DFT results

When CoNiTaSi (P4mm) is calculated with DFT (PBE) (remark: doubtful: it includes the strain energy of another functional's geometry), the ΔHf is -0.24 eV/atom. We ran DFT (LDA) on NbWO5 (I4mm) (remark: doubtful: it includes the strain energy of another functional's geometry) and found that its ΔHf is -2.54 eV/atom. We ran SevenNet-l3i5 (machine-learned potential) on GeScSbS4 (I-4m2) and found that its ΔHf is -0.75 eV/atom. When GaAl2B3Sb6 (P3m1) is calculated with PET-MAD-S 1.6 (machine-learned potential), the ΔHf is 0.22 eV/atom. We ran DFT (PBE) on silver indium telluride (AgInTe2) (P-4m2) and found that its ΔHf is -0.27 eV/atom. Measurements on AgInTe2 (I-42d) find a formation enthalpy of -123 kJ/mol. We ran DFT (PBEsol) on W2MoGeSi5 (Cm) and found that its ΔHf is -0.42 eV/atom. We ran DFT (PBEsol) on BaPbZr2O6 (I4mm) and found that its ΔHf is -2.99 eV/atom. We ran optB88-vdW on Hf2CN (Pm) (remark: doubtful: it includes the strain energy of another functional's geometry) and found that its ΔHf is -1.72 eV/atom.